First-principles data

## BFe2 in I4/mcm, No. 140, (101)-oriented surface, 8.0 Å film
DFT-LDA results
remark: doubtful: it includes the strain energy of another functional's geometry
surface energy per unit area: 3.41 J/m²

## Ge4SSnTe4 in R3m, No. 160, (11-20)-oriented surface, 4.2 Å film
WC results
surface energy per unit area: 0.29 J/m²